Simulation summary

- Al3GaN3Sb, neutral vacancy on the antimony sublattice (V_Sb) in a sheet, supercell size: 32 atoms, reference: pure elements: PBEsol ΔE_f 0.39 eV
- Mn2CoGe [F-43m], Rh substituting for Ge, 1 in 8: r2SCAN+rVV10 DOS near E_F (about ±0.4 eV) 0.477 states/eV per atom, spin polarization near E_F -5.87 %, total spin magnetic moment of the cell 67.09 μB, maximum site-projected spin moment 3.660 μB
- sulphotsumoite (Bi3STe2), bismuth-site silicon (Si_Bi) (next to 3 Bi), 1/18 substitution: HSE06+D3(BJ) (remark: doubtful) total spin magnetic moment of the cell 0.500 μB, maximum site-projected spin moment 0.085 μB
- praseodymium thallium telluride (PrTlTe2) [#166], (11-20) slab, 4.5 Å thick film: PBEsol surface energy σ 0.44 J m-2
- YbRhIn5 intermetallic [#123], neutral vacancy on the rhodium sublattice (V_Rh), periodic cell with 28 atoms: r2SCAN+SOC (remark: doubtful: the average over energy may be far from the value at the Fermi level itself, and can even change the other way) DOS near E_F (about ±0.4 eV) 1.429 states/eV per atom
- CoSn4 intermetallic [#68], (110) slab, 8.2 Å thick film: r²SCAN surface energy σ 0.65 J m-2
- K4HClBr2 [P2/m], neutral Cu interstitial, 32-atom cell, from the pure elements: MACE-MPA-0+D3(BJ) (machine-learned potential) ΔE_f 1.94 eV
- WCo2Al intermetallic [#123], (110) slab, 5.7 Å thick film: r2SCAN+rVV10 surface energy σ 3.33 J m-2
- Co2PtCu5 [Cmmm], neutral C interstitial, 32-atom cell, from the pure elements: HSE06 (remark: doubtful: it includes the strain energy of another functional's geometry) ΔE_f 2.33 eV
- Ir3PtGa4 [P4/mmm], neutral Ga-on-Ir antisite (next to 8 Ga, 5 Ir and 1 Pt), 32-atom cell, from the pure elements: PET-OMAD-S (machine-learned potential) ΔE_f 1.28 eV
- SiTe2, Al substituting for Si in a sheet, 1 in 8: r²SCAN lattice constant a 6.827 Å, unit-cell edge length b 8.633 Å, thickness d from the bottommost to the topmost atom 4.014 Å, ⟨d⟩ from the doped site to its 4 NNs 2.625 Å, ΔA_atom/A_atom -2.865 %
- HfZrTiNi4As3P [Pm]: LDA (remark: doubtful: it includes the strain energy of another functional's geometry) HfZrTiNi4As4–HfZrTiNi4P4 mixing energy (Pm endmembers as reference) 4.673 meV/atom
- Mn4GaAl3 intermetallic [#47], neutral antisite aluminum on the manganese sublattice (Al_Mn) (next to 6 Al, 2 Ga and 4 Mn), periodic cell with 32 atoms: PBEsol DOS near E_F (about ±0.4 eV) 0.583 states/eV per atom, spin polarization near E_F -35.64 %, total spin magnetic moment of the cell 32.7 μB, maximum site-projected spin moment 2.375 μB
- barium orthogermanate(001) surface [#139], 12.9 Å thick film: WC (remark: doubtful: it includes the strain energy of another functional's geometry) surface energy σ 0.42 J m-2
- PtCu3 [Pm-3m], As substituting for Pt, 1 in 8: BEEF-vdW DOS near E_F (about ±0.4 eV) 0.331 states/eV per atom
- yttrium indium tin selenide (YIn2SnSe4) [#10]: optB88-vdW DOS near E_F (about ±0.4 eV) 0.330 states/eV per atom
- GeMg3Si [#26]: HSE06 DOS near E_F (about ±0.4 eV) 0.219 states/eV per atom
- lithium iron chloride (Li6FeCl8) [#225]: PBEsol spin polarization near E_F -100 %, maximum site-projected spin moment 3.475 μB
- V7W6 intermetallic [#166], (10-11) slab, 8.4 Å thick film: r²SCAN surface energy σ 3.19 J m-2
- GeIn6N8Zn [#6]: PBE0 calculated largest spacing between adjacent energy levels near the Fermi level 1.558 eV, calculated E_gap (HOMO-LUMO) 1.558 eV
- LaAgGa2Al intermetallic [#119]: SevenNet-0 (machine-learned potential) volume per atom 21.0 A^3/atom
- rubidium potassium rhodium fluoride (Rb2KRhF6) [#225], (110) slab, 9.4 Å thick film: PBEsol ionization energy 4.48 eV
- Mn7Fe intermetallic [#225], neutral antisite iron on the manganese sublattice (Fe_Mn) (next to 12 Mn), periodic cell with 32 atoms: PBEsol DOS near E_F (about ±0.4 eV) 1.404 states/eV per atom, spin polarization near E_F -5.32 %, maximum site-projected spin moment 1.141 μB
- manganese aluminum(100) surface [#51], 14.9 Å thick film: HSE06 DOS near E_F (about ±0.2 eV) 0.393 states/eV per atom, spin polarization near E_F -28.26 %, maximum site-projected spin moment 3.901 μB